Simulation summary

| Formula | Space group | Functional | Remark | Result |
|---|---|---|---|---|
| Nd1 Sc1 Si1 | I4/mmm | r2SCAN | 4f levels left out | theoretical band gap E_g 0.0 eV |
| Ge1 Mg1 Zn1 | P4/nmm | PBEsol | - | V/N 18 A^3/atom |
| Ca6 O8 Pb1 | Fm3̄m | r2SCAN | - | V/N 15 A^3/atom |
| DyPd2P2 | I4/mmm | r2SCAN | - | shear elastic modulus 58 GPa; E 153 GPa |
| Na2 Te3 Zr1 | C2/m | r2SCAN+rVV10 | - | shear elastic modulus 19 GPa; E 48 GPa |
| Ca15 Cr1 Cu16 O32 | C2/m | r2SCAN+U | - | bulk modulus 128 GPa |
| In1 Pd3 Tm2 | P3̄m1 | r2SCAN | 4f moments left out | net magnetic moment μ 0.0 Bohr magnetons per atom |
| Ti5N4 | I4/m | r2SCAN | - | heat of formation -1.8 eV/atom |